According to r²SCAN, BiYO4 [C2/c, no. 15] (300 K) has a frequency below which heat is carried in 100 nm grains (50%) of 77 cm-1 and a frequency below which heat is carried in 100 nm grains (90%) of 317 cm-1.
According to r²SCAN+rVV10, PbHfS3 [Pnma] (at 300 K) has a frequency below which heat is carried in 100 nm grains (50%) of 50 cm-1 and a frequency below which heat is carried in 100 nm grains (90%) of 129 cm-1.
According to r²SCAN, Rb2LiLa(BO3)2 [P21/c] (at 300 K) has a frequency below which heat is carried in 100 nm grains (50%) of 39 cm-1 and a frequency below which heat is carried in 100 nm grains (90%) of 273 cm-1.
At the r²SCAN level, ordered Mg0.8Cd0.2S [P3m1, no. 156] (300 K) shows a frequency below which heat is carried in 100 nm grains (50%) of 110 cm-1 and a frequency below which heat is carried in 100 nm grains (90%) of 199 cm-1.
According to r²SCAN+U, FeCrTeO6 [P42nm] (at 600 K) has a frequency below which heat is carried in 100 nm grains (50%) of 112 cm-1 and a frequency below which heat is carried in 100 nm grains (90%) of 274 cm-1.
At the r²SCAN level, La2N2Se [C2/c, no. 15] (300 K) shows a frequency below which heat is carried in 100 nm grains (50%) of 69 cm-1 and a frequency below which heat is carried in 100 nm grains (90%) of 240 cm-1.
According to r²SCAN, sulvanite VCu3S4 [P-43m, no. 215] (300 K) has a frequency below which heat is carried in 100 nm grains (50%) of 55 cm-1 and a frequency below which heat is carried in 100 nm grains (90%) of 82 cm-1.
At the r²SCAN level, In2SiO5 [Pnnm, no. 58] (600 K) shows a frequency below which heat is carried in 100 nm grains (50%) of 63 cm-1 and a frequency below which heat is carried in 100 nm grains (90%) of 176 cm-1.
According to r²SCAN, Nb3AgO8 [Ibam, no. 72] (300 K) has a frequency below which heat is carried in 100 nm grains (50%) of 133 cm-1 and a frequency below which heat is carried in 100 nm grains (90%) of 568 cm-1.
At the r²SCAN+rVV10 level, AuF2 (gold difluoride) [Immm, no. 71] (300 K) shows a frequency below which heat is carried in 100 nm grains (50%) of 59 cm-1 and a frequency below which heat is carried in 100 nm grains (90%) of 152 cm-1.
At the r²SCAN level, RhScLa2O6 [P2_1/c, no. 14] (300 K) shows a frequency below which heat is carried in 100 nm grains (50%) of 66 cm-1 and a frequency below which heat is carried in 100 nm grains (90%) of 200 cm-1.
At the r²SCAN level, Ba7Ti2Ta4O21 [R-3m] (at 600 K) shows a frequency below which heat is carried in 100 nm grains (50%) of 62 cm-1 and a frequency below which heat is carried in 100 nm grains (90%) of 331 cm-1.